amorphous SiO2 surface with an OH density of 4.1 nm⁻², NH3 adsorbed on a full inhibitor layer of (dimethylamino)trimethylsilane (bound by SiMe3(NMe2) + H* → SiC3H9* + C2H7N; 2.8 per nm²), A = 1.45 nm², P = 10 Pa / transition-state theory on rev-vdW-DF2//r²SCAN+rVV10 (remark: r2SCAN+rVV10 missed its lab check on layers' densities and losses; one patch of a glass that a learned potential made; the slab has a lower form) / log10 of the equilibrium site occupancy (fraction of sites) by the intact molecule at 250 °C, neglecting reactions -8.5
bare W(110), dicarbonyl(cyclopentadienyl)cobalt adsorbed, 1.13 nm² cell, gas at 10 Pa / transition-state theory on optB88-vdW//r²SCAN+rVV10 (remark: not checked against measurements; the adsorbed molecule has a nearly broken bond) / log10 of the equilibrium site occupancy (fraction of sites) by the intact molecule at 250 °C, neglecting reactions 0.0
bare Ru(0001), bis(cyclopentadienyl)dimethylhafnium adsorbed on a full inhibitor layer of pyridine (bound by pyridine → pyridine*; 2.5 per nm²), less one molecule per cell,, 1.57 nm² cell, gas at 10 Pa / transition-state theory on optB88-vdW//r²SCAN+rVV10 (remark: not checked against measurements; with estimated vibrations) / log10 of the equilibrium site occupancy (fraction of sites) by the intact molecule at 250 °C, neglecting reactions -1.9
bare Mo(110) surface, H2 adsorbed on a full inhibitor layer of (dimethylamino)trimethylsilane (bound by SiMe3(NMe2) → SiC5H14N* + ½ H2; 2.0 per nm²), A = 1.54 nm², P = 10 Pa / transition-state theory on rev-vdW-DF2//r²SCAN+rVV10 (remark: r2SCAN+rVV10 missed its lab check on layers' densities and losses) / log10 of the equilibrium site occupancy (fraction of sites) by the intact molecule at 250 °C, neglecting reactions -8.8
amorphous Si3N4 with surface densities of 4.3 NH2 and 4.3 NH per nm², RuO4 adsorbed on a full inhibitor layer of acetic acid (bound by AcOH + NH2* → C2H3O2* + NH3; 4.3 per nm²), less one molecule per cell,, A = 1.16 nm², P = 10 Pa / transition-state theory on r²SCAN+rVV10 (remark: not checked against measurements; one patch of a glass that a learned potential made; the slab has a lower form; with estimated vibrations) / log10 of the equilibrium site occupancy (fraction of sites) by the intact molecule at 250 °C, neglecting reactions -5.7
amorphous TiO2 surface with an OH density of 4.1 nm⁻², tetrakis(dimethylamido)hafnium adsorbed on a full inhibitor layer of butylphosphonic acid (bound by BuPO3H2 + OH* → PC4H10O3* + H2O; 3.4 per nm²), A = 1.46 nm², P = 10 Pa / transition-state theory on optB88-vdW//r²SCAN+rVV10 (remark: not checked against measurements; one patch of a glass that a learned potential made; with estimated vibrations) / log10 of the equilibrium site occupancy (fraction of sites) by the intact molecule at 250 °C, neglecting reactions -3.3
amorphous HfO2 surface with an OH density of 6.7 nm⁻², (cyclopentadienyl)tris(dimethylamido)hafnium adsorbed on a full inhibitor layer of methanethiol (bound by MeSH + OH* → CH3S* + H2O; 3.3 per nm²), A = 1.19 nm², P = 10 Pa / transition-state theory on HSE06-D3(BJ)//r²SCAN+rVV10 (remark: not checked against measurements; one patch of a glass that a learned potential made; with estimated vibrations) / log10 of the equilibrium site occupancy (fraction of sites) by the intact molecule at 250 °C, neglecting reactions -4.4
amorphous Al2O3 surface with an OH density of 7.2 nm⁻², isopropoxodimethylaluminium adsorbed on a full inhibitor layer of acetylacetone (enol) (bound by Hacac + OH* → C5H7O2* + H2O; 3.6 per nm²), A = 1.11 nm², P = 10 Pa / transition-state theory on ωB97M-V//r²SCAN+rVV10 (remark: not checked against measurements; one patch of a glass that a learned potential made; the slab has a lower form; with estimated vibrations) / log10 of the equilibrium site occupancy (fraction of sites) by the intact molecule at 250 °C, neglecting reactions -1.5